compound, space group, system, method, remark, result
Rb2CrO3, #15, -, r2SCAN+U, -, calculated energy band gap 1.79 eV
L10 NiPt, -, "double counting: fixed, kelvin: 600", r2SCAN+DMFT at 600 K with a fixed double counting, -, "DMFT magnetic-ion character of the band-edge states (lesser of the two edge values, 0 if there is no gap or a broad band defines it) 0.00 %"
Cu3In (11-20), #194, -, r2SCAN meta-GGA, -, E_surf 1.18 J m-2
BiCrO3, #62, -, "r2SCAN+U with the gap of HSE06, with independent particles", -, film k at 193 nm 1.81; thin-film refractive index (n) at λ = 193 nm 2.96
brownmillerite-type Ca2Al2O5, -, -, r2SCAN meta-GGA, -, modulus of rigidity (G) 85 GPa; E-modulus 217 GPa
NaCuZrS3, #63, -, r2SCAN meta-GGA, -, volume 19.6 Å^3/atom
Ba3Pd2Au3, #63, "wavelength: 633, thickness: 10", DFT (PBEsol), -, ⟨σ_abs⟩/V over the 400–700 nm band for a small sphere in H₂O 21.2 μm² per μm³; ⟨σ_abs⟩/V over the 700–1350 nm band for a small sphere in H₂O 8.7 μm² per μm³; imaginary part of the interband dielectric function averaged over 800–2500 nm 23.7
Sr3Co(CN)3 (11-20), #176, spin polarisation off, r2SCAN meta-GGA, -, E_surf 0.69 J m-2
CsCdP, P63/mmc, "gap: HSE06, wavelength: 2000, height: 310", "r2SCAN with the gap of HSE06, with independent particles", -, maximum principal index of refraction at λ = 2000 nm 3.13
PtIrO4, #65, -, r2SCAN meta-GGA, -, formation energy per atom -0.76 eV per atom
Sc7V9O24, P1, -, r2SCAN+U, the magnetic order is undecided, max. atomic moment 1.57 μB; μ0M 0.47 T; energy gain of the FM state over the most stable alternative spin configuration 0.0 meV per magnetic atom
Zn3In2Te6, C2, (021) surface, r2SCAN+rVV10, -, E_surf 0.47 J m-2
CaNi(CO3)2, #148, -, r2SCAN+U, the magnetic order is undecided, max. atomic moment 1.73 μB; μ0M 0.22 T; energy gain of the FM state over the most stable alternative spin configuration 0.0 meV per magnetic atom
melilite-type Sr2ZnSi2O7, -, -, r2SCAN meta-GGA, -, electronic dielectric permittivity εel (r2SCAN meta-GGA) 2.83
Ac2MnO5, #62, temperature: 500, r2SCAN meta-GGA, -, "r2SCAN BTE 4ph share of heat-carrying phonon scattering at T = 500 K 13.2 %; phonon mean free path at 50% cumulative lattice thermal conductivity at 500 K (BTE, r2SCAN) 3.8 nm"
TaNbSe, P4/nmm, -, vdW-DF-cx, -, formation energy per atom -0.55 eV per atom